Relaxed structures from a DFT study of these cases:
- a Si dangling bond (backed by two Si and one O) with added H near the interface of Al-doped HfO2/SiO2 on Si(001)
- a Si dangling bond (backed by two Si and one O) near the interface of Al-doped HfO2/SiO2 on Si(001)

They can include metastable forms and reference structures, such as a clean host or a free molecule. Learned potentials proposed many of the starting structures, and made any amorphous part.

A periodic cell (Al4H5Hf30O130Si122, net moment 1 μB), relaxed in r2SCAN:
291
Lattice="10.8885 0 0 0 10.8885 0 1.0586 -0.7859 38.2747" pbc="T T T"
O 3.001 2.803 0.129
Si 9.411 9.209 0.269
Si 1.977 1.562 0.392
Si 6.48 0.775 0.538
Si 9.976 4.258 0.454
Si 1.243 6.513 0.508
Si 7.273 6.929 0.54
Si 4.121 3.864 0.636
Si 4.835 9.94 0.622
Si 0.249 2.618 1.66
Si 0.127 8.162 1.703
Si 8.329 10.779 1.687
Si 3.023 -0.027 1.771
Si 5.683 2.602 1.807
Si 2.892 5.437 1.824
Si 8.439 5.381 1.83
Si 5.709 8.131 1.815
Si 9.739 1.273 3.014
Si 1.58 9.478 3.037
Si 1.562 3.984 3.135
Si 7.051 3.996 3.118
Si 4.296 6.783 3.136
Si 4.323 1.31 3.217
Si 9.745 6.809 3.166
Si 7.077 9.435 3.205
Si 0.213 -0.067 4.415
Si 8.414 2.631 4.45
Si 5.683 -0.079 4.527
Si 2.951 2.674 4.513
Si 0.227 5.406 4.459
Si 5.671 5.377 4.462
Si 2.92 8.138 4.47
Si 8.395 8.09 4.572
Si 1.605 1.265 5.795
Si 4.317 4.034 5.85
Si 9.724 4.072 5.785
Si 1.591 6.744 5.837
Si 7.044 1.306 5.852
Si 7.005 6.717 5.887
Si 4.283 9.462 5.875
Si 9.783 9.47 5.851
Si 0.487 2.938 6.919
Si 2.913 -0.074 7.237
Si 8.356 -0.111 7.186
Si 5.661 2.653 7.202
Si 8.369 5.35 7.239
Si 2.989 5.423 7.196
Si 0.217 8.084 7.203
Si 5.636 8.086 7.23
H 10.448 2.031 7.977
Si 4.298 1.295 8.581
Si 7.002 3.986 8.593
Si 1.659 4.083 8.566
Si 4.301 6.739 8.609
Si 9.739 6.734 8.587
Si 1.547 9.431 8.583
Si 7.007 9.45 8.569
Si 9.514 1.053 8.819
Si 5.663 -0.07 9.946
Si 2.926 2.648 9.941
Si 11.128 5.369 9.928
Si 2.905 8.08 9.943
Si 8.36 8.097 9.945
Si 11.07 -0.177 10.015
Si 8.286 2.612 10.009
Si 5.645 5.351 9.956
Si 9.761 3.961 11.225
Si 1.551 1.252 11.27
Si 4.288 3.99 11.336
Si 1.57 6.731 11.349
Si 6.989 6.744 11.296
Si 4.279 9.443 11.261
Si 6.977 1.26 11.409
Si 9.684 9.413 11.4
Si 8.43 5.363 12.53
Si 2.944 -0.084 12.616
Si 11.048 2.569 12.614
Si 5.626 2.639 12.745
Si 2.96 5.376 12.701
Si 5.58 8.094 12.667
Si 11.073 8.072 12.73
Si 8.33 -0.106 12.802
Si 1.545 3.952 13.895
Si 7.059 4.092 13.932
Si 9.693 6.684 14.019
Si 1.593 9.46 14.011
Si 4.261 1.242 14.066
Si 9.721 1.273 14.138
Si 4.296 6.717 14.146
Si 6.894 9.419 14.121
Si 10.89 5.068 15.222
Si 6.237 5.864 15.233
Si 7.884 7.6 15.194
Si 2.71 2.481 15.28
Si 8.581 2.99 15.311
Si 0.574 0.201 15.353
Si 3.035 8.261 15.435
Si 5.246 10.505 15.478
O 1.6 1.387 15.812
O 9.768 4.018 15.778
O 4.15 9.361 15.914
H 3.316 3.151 16.457
O 0.837 5.553 16.527
H 8.226 7.919 16.599
O 7.801 2.622 16.699
O 6.172 5.368 16.797
O 2.296 7.7 16.794
O 11.145 10.359 16.785
O 5.667 0.29 16.895
Si 1.206 6.747 17.534
O 9.732 1.37 17.85
O 10.728 7.535 17.886
Si 8.326 2.1 18.136
Si 10.524 0.012 18.166
O 4.074 5.084 18.247
Si 5.614 5.558 18.286
Si 5.994 0.125 18.476
O 9.535 9.747 18.708
O 7.246 1.106 18.756
O 5.698 7.079 18.801
O 6.465 9.502 18.76
O 1.774 6.096 18.904
O 8.257 7.548 18.988
Si 9.746 8.166 18.997
O 8.573 3.25 19.245
O 6.399 4.637 19.34
O 0.707 0.328 19.355
Si 2.995 5.176 19.437
Si 6.781 8.087 19.446
O 4.804 0.56 19.48
O 2.527 3.652 19.813
Si 7.605 4.083 20.233
O 10.418 8.001 20.454
O 8.548 5.283 20.821
O 3.648 5.851 20.759
Si 11.176 0.677 20.883
O 9.549 0.93 20.919
O 6.716 8.136 21.058
O 6.867 0.138 21.317
O 0.974 2.067 21.347
Si 2.282 3.031 21.285
Hf 4.904 0.684 21.457
O 6.93 3.227 21.451
Si 8.335 0.432 21.838
O 3.52 2.189 21.918
O 0.646 10.331 21.87
O 1.898 7.848 22.202
O 3.882 10.127 22.197
O 2.007 4.316 22.252
Si 9.086 5.683 22.282
Hf 10.856 8.511 22.267
Hf 2.995 6.291 22.549
Al 7.583 8.49 22.483
O 8.847 9.839 22.503
O 10.637 5.501 22.636
O 8.906 7.294 22.674
O 8.17 1.347 23.19
O 8.149 4.789 23.292
O 5.449 1.433 23.389
Hf 6.838 2.948 23.431
O 4.203 7.548 23.509
Al 0.837 4.442 23.643
Hf 2.894 9.296 23.639
O 6.933 8.952 24.06
O 5.087 3.773 24.342
O 1.953 5.715 24.333
O 0.782 8.743 24.253
Hf 3.78 2.055 24.447
O 1.947 3.056 24.534
O 2.616 0.3 24.581
O 10.358 3.768 24.639
Hf 8.464 -0.286 24.665
O 10.266 0.53 24.652
Hf 8.744 5.086 25.268
O 6.92 6.162 25.282
Hf 5.571 7.892 25.254
Hf 11.182 2.04 25.413
O 7.515 3.406 25.385
O 3.965 9.242 25.417
O 10.196 6.321 25.777
O 7.534 0.841 25.861
O 4.333 6.315 25.933
O 9.227 9.298 26.02
Hf 5.684 4.704 26.142
Hf 10.978 8.199 26.052
Hf 2.505 5.33 26.208
O 4.304 1.428 26.308
Hf 2.967 -0.198 26.67
O 1.544 1.436 26.851
O 3.858 3.971 26.866
O 1.499 6.865 27.041
O 6.327 8.511 27.032
O 1.415 9.367 27.126
Hf 8.049 2.236 27.186
O 10.053 2.246 27.158
O 0.971 4.318 27.168
O 8.661 4.654 27.346
O 6.243 3.227 27.578
O 6.119 5.85 27.895
O 9.929 7.677 27.872
Hf 10.383 5.676 28.01
Hf 8.642 9.268 28.028
O 3.832 9.074 28.207
O 7.918 0.364 28.329
Hf 4.384 2.421 28.282
O 3.123 0.752 28.54
Hf 0.933 2.622 28.479
Hf 5.594 7.67 28.724
Hf 2.029 8.022 28.688
O 3.58 6.601 28.991
O 10.172 9.989 29.047
O 2.728 3.34 29.169
Hf 7.076 4.703 29.2
O 7.952 2.825 29.421
O 7.597 8.258 29.365
O 5.415 0.943 29.473
O 10.791 4.095 29.476
O 11.633 6.602 29.61
O 5.19 3.89 29.813
O 8.89 5.769 29.771
Hf 3.884 -0.535 29.899
Hf 7.386 1.077 30.08
O 1.868 9.511 30.123
Hf 3.567 5.012 30.206
O 11.692 1.524 30.266
O 6.426 6.315 30.447
O 5.031 8.684 30.471
Hf 10.927 -0.4 30.732
Al 8.058 7.097 30.75
Hf 10.907 5.361 31.044
O 8.901 0.206 31.13
O 1.945 4.853 31.451
O 3.803 -0.04 31.788
O 6.543 0.319 31.826
O 4.017 6.152 31.791
Al 1.204 2.221 31.882
O 9.449 6.633 32.04
O 7.464 8.264 32.006
O 10.083 9.183 32.218
O 10.857 3.48 32.35
Hf 5.408 7.636 32.258
O 0.914 7.08 32.521
O 11.452 0.682 32.614
O 2.736 2.494 32.638
Si 5.13 0.027 32.669
Hf 7.965 10.039 32.74
Si 10.364 7.721 32.893
O 7.263 3.465 33.12
Hf 2.537 6.037 33.24
O 6.259 6.074 33.203
O 5.637 9.491 33.247
O 3.5 8.016 33.343
O 5.1 1.406 33.487
O 4.671 3.948 33.52
O 9.146 1.438 33.587
Si 3.923 2.509 33.712
Si 6.176 4.576 33.734
Si 10.677 0.961 34.019
Si 10.936 3.739 34.019
Si 8.278 2.743 34.192
O 1.045 4.944 34.206
O 10.092 7.999 34.486
O 11.397 2.276 34.637
O 9.401 3.875 34.552
O 7.601 -0.45 34.663
O 3.461 -0.418 34.657
Si 3.195 8.877 34.699
O 10.658 -0.33 34.965
O 3.477 5.877 34.985
O 1.613 8.641 34.973
O 3.496 2.136 35.246
O 6.61 4.6 35.277
O 7.473 2.072 35.411
Si 11.004 9.024 35.418
Si 7.068 0.542 35.828
Si 3.87 0.656 35.84
O 4.037 8.241 35.92
O 5.461 0.48 36.142
Si 3.914 6.662 36.307
Si 6.376 4.971 36.808
O 5.325 6.186 36.925
O 10.845 8.923 37.011
O 2.904 0.261 37.096
O 7.855 0.237 37.211
H 10.375 2.922 37.516
O 5.829 3.655 37.54
O 7.762 5.426 37.468
O 2.817 6.528 37.471
H 5.621 8.832 37.481
O 1.264 4.583 38.236
O 9.39 7.243 38.239

A periodic cell (Al4H5Hf30O130Si122, charge +1), relaxed in r2SCAN:
291
Lattice="10.8885 0 0 0 10.8885 0 1.0586 -0.7859 38.2747" pbc="T T T"
O 2.967 2.809 0.148
Si 9.395 9.205 0.26
Si 1.95 1.559 0.374
Si 9.951 4.252 0.436
Si 6.452 0.774 0.537
Si 1.221 6.512 0.497
Si 7.247 6.924 0.527
Si 4.103 3.858 0.637
Si 4.809 9.936 0.613
Si 0.222 2.613 1.647
Si 0.1 8.143 1.711
Si 8.309 10.779 1.673
Si 5.637 2.586 1.83
Si 2.873 5.438 1.814
Si 8.408 5.368 1.815
Si 5.684 8.127 1.802
Si 2.988 10.85 1.755
Si 9.715 1.273 3.004
Si 1.556 9.468 3.033
Si 1.537 3.984 3.118
Si 7.018 3.993 3.112
Si 4.274 6.783 3.125
Si 4.251 1.3 3.223
Si 9.713 6.777 3.169
Si 7.053 9.436 3.186
Si 0.198 -0.061 4.404
Si 8.394 2.637 4.438
Si 5.64 -0.087 4.504
Si 2.893 2.673 4.531
Si 0.206 5.388 4.465
Si 5.645 5.38 4.454
Si 2.902 8.133 4.465
Si 8.37 8.088 4.559
Si 1.532 1.276 5.839
Si 6.999 1.311 5.809
Si 4.289 4.035 5.837
Si 9.712 4.043 5.809
Si 1.571 6.739 5.83
Si 9.77 9.47 5.827
Si 6.984 6.724 5.872
Si 4.265 9.459 5.866
Si 8.331 -0.099 7.135
Si 2.915 -0.054 7.226
Si 0.22 2.715 7.158
Si 5.645 2.665 7.189
Si 2.943 5.393 7.194
Si 8.359 5.368 7.222
Si 0.199 8.084 7.197
Si 5.625 8.09 7.228
Si 9.497 1.508 8.34
Si 4.304 1.302 8.576
Si 1.594 4.032 8.564
Si 6.971 4.029 8.575
Si 4.285 6.718 8.594
Si 9.736 6.735 8.583
Si 1.602 9.387 8.555
Si 7.01 9.467 8.568
H 10.43 0.628 9.264
Si 5.672 -0.059 9.941
Si 2.946 2.663 9.933
Si 11.138 5.387 9.928
Si 8.363 8.105 9.932
Si 8.3 2.674 9.957
Si 5.639 5.373 9.956
Si 2.938 8.064 9.952
Si 0.408 10.56 10.181
Si 9.778 3.978 11.219
Si 1.63 1.281 11.326
Si 4.306 4.001 11.336
Si 7 6.754 11.296
Si 4.306 9.445 11.263
Si 7.027 1.264 11.366
Si 1.589 6.733 11.351
Si 9.674 9.406 11.414
Si 8.445 5.372 12.528
Si 11.055 2.577 12.616
Si 3 -0.089 12.652
Si 5.676 2.648 12.715
Si 2.981 5.383 12.707
Si 5.601 8.1 12.674
Si 11.101 8.079 12.732
Si 8.351 -0.083 12.811
Si 1.561 3.959 13.891
Si 7.081 4.102 13.932
Si 9.707 6.694 14.015
Si 1.615 9.465 14.02
Si 4.322 1.262 14.067
Si 6.915 9.427 14.122
Si 9.747 1.289 14.151
Si 4.314 6.727 14.151
Si 10.915 5.083 15.223
Si 6.251 5.869 15.24
Si 7.902 7.607 15.199
Si 2.749 2.499 15.269
Si 8.598 3.005 15.323
Si 0.605 0.212 15.362
Si 3.055 8.266 15.45
Si 5.277 10.518 15.491
O 1.653 1.388 15.786
O 9.784 4.041 15.77
O 4.169 9.377 15.895
H 3.348 3.179 16.442
O 0.875 5.574 16.507
H 8.253 7.931 16.598
O 7.819 2.632 16.701
O 6.175 5.364 16.79
O 2.319 7.713 16.803
O 11.179 10.375 16.787
O 5.691 0.299 16.9
Si 1.226 6.756 17.544
O 9.747 1.372 17.83
O 10.741 7.536 17.873
Si 8.346 2.103 18.144
Si 10.538 0.016 18.172
O 4.083 5.082 18.244
Si 5.623 5.554 18.29
Si 6.013 0.126 18.491
O 6.483 9.499 18.745
O 9.545 9.745 18.68
O 7.267 1.107 18.754
O 5.713 7.08 18.784
O 1.789 6.095 18.902
O 8.27 7.546 18.966
Si 9.758 8.166 18.993
O 8.594 3.255 19.243
O 6.42 4.632 19.328
O 0.714 0.329 19.359
Si 3.009 5.171 19.443
Si 6.797 8.084 19.439
O 4.815 0.56 19.476
O 2.529 3.649 19.806
Si 7.62 4.084 20.236
O 10.431 8.007 20.444
O 8.559 5.289 20.817
O 3.665 5.846 20.757
Si 11.18 0.675 20.891
O 9.551 0.922 20.909
O 6.734 8.131 21.047
O 6.871 0.135 21.306
O 0.973 2.069 21.344
Si 2.285 3.029 21.282
O 6.942 3.226 21.445
Hf 4.906 0.679 21.464
Si 8.337 0.429 21.835
O 3.523 2.183 21.902
O 0.652 10.328 21.872
O 2.014 4.315 22.246
O 1.904 7.842 22.197
O 3.888 10.118 22.193
Si 9.095 5.683 22.282
Hf 10.864 8.505 22.27
Al 7.59 8.487 22.481
O 8.85 9.837 22.497
O 10.648 5.502 22.63
Hf 3.004 6.287 22.552
O 8.918 7.295 22.667
O 8.17 1.344 23.184
O 8.155 4.79 23.287
O 5.45 1.432 23.384
Hf 6.843 2.948 23.43
O 4.21 7.544 23.508
Al 0.844 4.439 23.64
Hf 2.9 9.293 23.642
O 6.936 8.948 24.055
O 0.787 8.738 24.249
O 5.092 3.77 24.339
O 1.962 5.71 24.33
Hf 3.784 2.054 24.456
O 1.95 3.049 24.526
O 2.626 0.295 24.577
O 10.269 0.527 24.643
O 10.362 3.766 24.632
Hf 8.467 -0.289 24.662
Hf 8.748 5.083 25.267
O 6.924 6.159 25.28
Hf 5.577 7.889 25.254
Hf 11.183 2.037 25.407
O 7.518 3.402 25.381
O 3.968 9.236 25.417
O 10.202 6.317 25.769
O 7.536 0.839 25.856
O 4.338 6.314 25.935
O 9.228 9.295 26.015
Hf 5.687 4.702 26.142
Hf 10.977 8.196 26.051
Hf 2.509 5.329 26.209
O 4.309 1.422 26.311
Hf 2.968 -0.204 26.67
O 1.547 1.432 26.843
O 3.86 3.964 26.86
O 1.495 6.86 27.042
O 6.335 8.509 27.033
O 1.416 9.361 27.124
Hf 8.05 2.231 27.184
O 10.055 2.241 27.154
O 0.973 4.312 27.163
O 8.665 4.65 27.343
O 6.245 3.225 27.577
O 6.122 5.846 27.895
O 9.923 7.669 27.864
Hf 10.387 5.671 28.004
Hf 8.634 9.259 28.021
O 3.832 9.071 28.206
O 7.919 0.359 28.325
Hf 4.386 2.417 28.281
O 3.12 0.75 28.539
Hf 0.934 2.615 28.473
Hf 5.594 7.667 28.723
Hf 2.029 8.018 28.687
O 3.579 6.596 28.988
O 10.165 9.975 29.048
O 2.727 3.336 29.167
Hf 7.075 4.697 29.2
O 7.951 2.819 29.42
O 7.594 8.253 29.366
O 5.413 0.938 29.473
O 10.792 4.089 29.471
O 11.63 6.599 29.611
O 5.188 3.888 29.811
O 8.89 5.762 29.773
Hf 3.881 -0.538 29.896
Hf 7.385 1.07 30.076
O 1.866 9.506 30.122
Hf 3.563 5.006 30.202
O 11.683 1.515 30.261
O 6.424 6.311 30.451
O 5.029 8.68 30.47
Hf 10.922 -0.409 30.728
Al 8.057 7.092 30.749
Hf 10.9 5.356 31.036
O 8.896 0.196 31.133
O 1.94 4.849 31.452
O 3.801 -0.044 31.787
O 6.542 0.321 31.83
O 4.013 6.146 31.79
Al 1.195 2.212 31.875
O 9.447 6.628 32.042
O 7.462 8.261 32.007
O 10.079 9.18 32.227
O 10.85 3.471 32.35
Hf 5.406 7.63 32.25
O 0.914 7.078 32.528
O 11.446 0.676 32.614
O 2.726 2.484 32.633
Si 5.128 0.021 32.664
Hf 7.961 10.035 32.739
Si 10.36 7.714 32.893
O 7.256 3.46 33.124
Hf 2.53 6.026 33.233
O 6.254 6.069 33.205
O 5.632 9.486 33.246
O 3.497 8.003 33.348
O 5.09 1.394 33.498
O 4.66 3.94 33.508
O 9.138 1.427 33.593
Si 3.914 2.502 33.703
Si 6.163 4.57 33.725
Si 10.674 0.954 34.018
Si 10.931 3.732 34.016
Si 8.274 2.736 34.189
O 1.04 4.935 34.209
O 10.091 7.991 34.492
O 11.388 2.27 34.643
O 9.395 3.868 34.553
O 7.591 -0.455 34.673
O 3.455 -0.43 34.658
Si 3.194 8.865 34.7
O 10.659 -0.335 34.972
O 3.466 5.861 34.992
O 1.616 8.631 34.994
O 3.484 2.135 35.242
O 6.574 4.593 35.278
O 7.465 2.074 35.413
Si 11.002 9.018 35.414
Si 7.053 0.546 35.823
Si 3.861 0.654 35.824
O 4.039 8.23 35.924
O 5.447 0.483 36.155
Si 3.897 6.652 36.306
Si 6.353 4.959 36.804
O 5.289 6.158 36.961
O 10.837 8.915 37.015
O 2.89 0.264 37.087
O 7.83 0.254 37.223
H 10.351 2.918 37.499
O 7.743 5.426 37.457
O 2.79 6.54 37.473
H 5.593 8.832 37.472
O 5.839 3.635 37.556
O 1.241 4.579 38.238
O 9.37 7.241 38.252

A periodic cell (Al4H5Hf30O130Si122, charge +1), relaxed in r2SCAN:
291
Lattice="10.8885 0 0 0 10.8885 0 1.0586 -0.7859 38.2747" pbc="T T T"
O 2.953 2.821 0.161
Si 9.382 9.204 0.261
Si 1.947 1.561 0.377
Si 9.939 4.251 0.431
Si 6.446 0.777 0.528
Si 1.208 6.511 0.487
Si 7.242 6.919 0.536
Si 4.093 3.867 0.643
Si 4.802 9.936 0.606
Si 0.21 2.611 1.649
Si 0.091 8.138 1.714
Si 8.287 10.776 1.691
Si 5.639 2.592 1.824
Si 8.406 5.364 1.832
Si 2.858 5.453 1.828
Si 5.675 8.134 1.814
Si 2.989 10.849 1.763
Si 9.699 1.276 2.998
Si 1.551 9.459 3.022
Si 1.522 3.989 3.111
Si 7.014 3.988 3.119
Si 4.271 6.793 3.138
Si 4.269 1.298 3.22
Si 9.714 6.773 3.178
Si 7.04 9.427 3.205
Si 0.182 -0.077 4.385
Si 8.391 2.634 4.452
Si 2.908 2.681 4.511
Si 0.195 5.369 4.492
Si 5.638 5.383 4.469
Si 2.889 8.152 4.496
Si 5.633 -0.079 4.561
Si 8.368 8.093 4.582
Si 1.487 1.321 5.753
Si 7.043 1.292 5.844
Si 4.295 4.024 5.849
Si 9.693 4.032 5.841
Si 1.574 6.72 5.833
Si 9.769 9.469 5.845
Si 6.963 6.742 5.881
Si 4.229 9.492 5.904
Si 8.398 -0.072 7.204
Si 5.683 2.661 7.191
Si 11.068 2.66 7.187
Si 2.946 5.378 7.208
Si 8.342 5.378 7.247
Si 0.208 8.065 7.195
Si 5.598 8.12 7.266
Si 2.709 0.135 7.455
H 1.778 1.105 8.277
Si 1.611 3.972 8.538
Si 4.405 1.308 8.62
Si 9.769 1.255 8.564
Si 7.024 3.98 8.596
Si 4.3 6.693 8.605
Si 9.756 6.716 8.588
Si 1.538 9.344 8.62
Si 7.054 9.447 8.567
Si 8.39 2.593 9.932
Si 0.275 5.346 9.925
Si 5.734 -0.084 9.969
Si 11.084 -0.137 9.962
Si 2.978 2.642 9.956
Si 5.668 5.339 9.965
Si 2.938 8.042 9.961
Si 8.392 8.094 9.954
Si 9.78 3.963 11.213
Si 1.594 1.234 11.252
Si 4.306 4.004 11.347
Si 7.005 6.75 11.289
Si 4.305 9.442 11.254
Si 7.066 1.269 11.377
Si 1.592 6.716 11.354
Si 9.7 9.465 11.372
Si 8.45 5.365 12.528
Si 2.972 -0.086 12.628
Si 11.082 2.57 12.6
Si 5.683 2.642 12.71
Si 2.986 5.385 12.728
Si 5.604 8.1 12.675
Si 11.095 8.101 12.695
Si 8.362 -0.094 12.824
Si 1.577 3.94 13.891
Si 7.088 4.089 13.927
Si 4.321 1.248 14.039
Si 9.725 6.701 13.988
Si 1.618 9.45 14.006
Si 9.774 1.284 14.137
Si 6.922 9.42 14.126
Si 4.329 6.726 14.157
Si 10.926 5.083 15.21
Si 6.269 5.859 15.241
Si 7.921 7.597 15.192
Si 2.767 2.482 15.272
Si 8.617 3 15.317
Si 0.622 0.2 15.362
Si 3.058 8.265 15.452
Si 5.276 10.516 15.486
O 1.676 1.368 15.793
O 9.787 4.054 15.761
O 4.157 9.389 15.898
H 3.371 3.156 16.445
O 0.881 5.577 16.497
H 8.273 7.919 16.593
O 7.838 2.624 16.695
O 6.187 5.36 16.794
O 2.323 7.715 16.808
O 11.185 10.368 16.788
O 5.689 0.305 16.893
Si 1.228 6.753 17.54
O 9.76 1.371 17.839
O 10.743 7.53 17.876
Si 8.355 2.099 18.141
Si 10.547 0.011 18.172
O 4.088 5.08 18.242
Si 5.628 5.554 18.29
Si 6.015 0.128 18.482
O 7.273 1.103 18.747
O 6.482 9.5 18.739
O 9.55 9.743 18.681
O 5.714 7.08 18.783
O 1.79 6.087 18.898
O 8.271 7.547 18.968
Si 9.76 8.164 18.992
O 8.595 3.253 19.241
O 6.42 4.634 19.334
O 0.723 0.319 19.362
Si 3.012 5.168 19.439
Si 6.798 8.087 19.435
O 4.821 0.563 19.473
O 2.538 3.645 19.806
Si 7.623 4.082 20.235
O 10.432 8.005 20.445
O 8.564 5.285 20.816
O 3.665 5.846 20.755
Si 11.186 0.671 20.891
O 9.558 0.92 20.909
O 6.732 8.136 21.044
O 6.875 0.136 21.304
O 0.979 2.066 21.343
Si 2.289 3.028 21.282
O 6.945 3.223 21.445
Hf 4.911 0.679 21.459
Si 8.341 0.429 21.833
O 3.526 2.184 21.91
O 0.656 10.326 21.876
O 2.013 4.316 22.243
O 1.905 7.84 22.197
O 3.891 10.119 22.191
Si 9.096 5.683 22.281
Hf 10.864 8.503 22.27
Hf 3.004 6.285 22.549
Al 7.589 8.488 22.477
O 8.852 9.837 22.497
O 10.648 5.505 22.635
O 8.915 7.295 22.666
O 8.174 1.345 23.183
O 8.156 4.79 23.287
O 5.454 1.431 23.382
Hf 6.844 2.946 23.429
O 4.21 7.544 23.506
Al 0.845 4.437 23.64
Hf 2.901 9.293 23.637
O 6.936 8.949 24.052
O 0.787 8.735 24.25
O 5.092 3.77 24.338
O 1.965 5.706 24.332
Hf 3.783 2.053 24.445
O 1.946 3.042 24.516
O 2.624 0.294 24.575
O 10.268 0.523 24.644
O 10.362 3.766 24.634
Hf 8.464 -0.289 24.66
Hf 8.748 5.084 25.265
O 6.923 6.16 25.279
Hf 5.577 7.891 25.251
Hf 11.182 2.035 25.404
O 7.518 3.404 25.381
O 3.968 9.237 25.415
O 10.2 6.319 25.772
O 7.535 0.842 25.854
O 4.338 6.318 25.935
O 9.224 9.295 26.014
Hf 5.687 4.703 26.139
Hf 10.976 8.2 26.05
Hf 2.51 5.336 26.212
O 4.305 1.426 26.306
Hf 2.968 -0.201 26.665
O 1.545 1.435 26.842
O 3.859 3.969 26.861
O 1.494 6.865 27.042
O 6.334 8.511 27.032
O 1.414 9.366 27.124
Hf 8.049 2.233 27.181
O 10.054 2.243 27.152
O 0.974 4.317 27.165
O 8.663 4.652 27.342
O 6.244 3.227 27.576
O 6.121 5.849 27.894
O 9.921 7.673 27.866
Hf 10.384 5.674 28.003
Hf 8.631 9.261 28.02
O 3.83 9.071 28.205
O 7.916 0.361 28.323
Hf 4.383 2.42 28.276
O 3.119 0.751 28.535
Hf 0.93 2.618 28.47
Hf 5.591 7.669 28.721
Hf 2.026 8.022 28.686
O 3.576 6.597 28.987
O 10.161 9.979 29.048
O 2.725 3.338 29.166
Hf 7.072 4.699 29.199
O 7.949 2.821 29.42
O 7.591 8.255 29.365
O 5.411 0.941 29.471
O 10.788 4.091 29.471
O 11.628 6.602 29.611
O 5.186 3.89 29.81
O 8.887 5.765 29.773
Hf 3.879 -0.535 29.894
Hf 7.382 1.072 30.073
O 1.863 9.51 30.122
Hf 3.559 5.008 30.2
O 11.682 1.519 30.261
O 6.42 6.313 30.451
O 5.025 8.683 30.469
Hf 10.921 -0.405 30.725
Al 8.053 7.095 30.747
Hf 10.896 5.358 31.034
O 8.894 0.2 31.132
O 1.936 4.851 31.452
O 3.797 -0.039 31.785
O 6.539 0.323 31.828
O 4.01 6.149 31.789
Al 1.193 2.216 31.874
O 9.443 6.631 32.041
O 7.458 8.263 32.006
Hf 5.402 7.633 32.248
O 10.075 9.183 32.226
O 10.848 3.474 32.352
O 0.909 7.081 32.531
O 11.444 0.68 32.615
O 2.723 2.487 32.636
Si 5.125 0.023 32.661
Hf 7.96 10.037 32.734
Si 10.355 7.717 32.892
O 7.254 3.465 33.128
Hf 2.525 6.028 33.23
O 6.25 6.073 33.208
O 5.625 9.487 33.245
O 3.488 8.006 33.349
O 5.087 1.393 33.5
O 4.66 3.941 33.51
O 9.136 1.433 33.593
Si 3.912 2.504 33.703
Si 6.161 4.574 33.728
Si 10.671 0.958 34.018
Si 10.93 3.735 34.017
Si 8.273 2.741 34.19
O 1.039 4.937 34.212
O 10.085 7.995 34.491
O 11.386 2.272 34.645
O 9.394 3.871 34.557
O 7.588 -0.452 34.668
O 3.449 -0.427 34.66
Si 3.186 8.868 34.7
O 10.653 -0.33 34.973
O 3.466 5.862 34.989
O 1.609 8.636 35.004
O 3.484 2.138 35.244
O 6.57 4.598 35.282
O 7.463 2.077 35.415
Si 10.992 9.023 35.415
Si 7.053 0.547 35.818
Si 3.861 0.656 35.824
O 4.032 8.233 35.924
O 5.447 0.484 36.157
Si 3.891 6.655 36.302
Si 6.342 4.964 36.807
O 5.283 6.167 36.963
O 10.816 8.92 37.017
O 2.893 0.267 37.09
O 7.833 0.249 37.216
H 10.333 2.921 37.495
O 7.73 5.422 37.471
O 2.779 6.537 37.465
H 5.587 8.82 37.469
O 5.818 3.642 37.557
O 1.23 4.574 38.232
O 9.369 7.229 38.257
